Simulation summary

Calculations on chalcopyrite cadmium germanium phosphide with HSE06 yield a p-type Fermi surface complexity factor calculated with the HSE06 hybrid functional of 1.0, a hole mass mh along the lowest-mass direction with the HSE06 hybrid functional of 0.23 m₀, a largest principal hole effective mass (HSE06) of 0.46 m₀, a smallest HSE06 direct gap between the top two valence bands near the band edge of 0.14 eV, an assured HSE06 complexity factor for holes of 1.0 and an assured hole density-of-states effective mass (HSE06) of 0.34 m₀. Calculations on Ba₂SiSe₄ in P2₁/m with HSE06 yield a calculated band gap of 3.3 eV. Calculations on Heusler Pd₂ZrIn with r2SCAN yield a ΔEf of -0.8 eV per atom. With r2SCAN+rVV10, we obtain for the (015) surface of Mg4Al in Immm a surface energy σ of 0.7 J/m2.